Calculated properties

| Crystal | Symmetry | System | Method | Result |
|---|---|---|---|---|
| hexagonal WMoS₂Se₂ | P6̄m2 | - | PBE+D3(BJ) | cell volume per atom 19 Å^3/atom |
| monoclinic CdMnPI | Cm | -1% isotropic strain within the (001) plane | LDA | cell volume per atom 23 Å^3/atom |
| tetragonal barium titanium tantalum oxide Ba₂TiTaO₆ | P4/mmm | +2.4% strain applied along the [001] axis | PBEsol | electronic density of states near the Fermi level (within about 0.2 eV) 0.227 states/eV per atom; energy relative to the unstrained structure 5.662 meV/atom; uniaxial stress σ (positive in tension) 5.798 GPa |
| CaAgAs | P63/mmc | on the lattice of CaAuAs | MACE-MPA-0 (machine-learned potential) | lowest optical-branch frequency at the BZ center (negative for an imaginary mode) -36.26 cm-1 |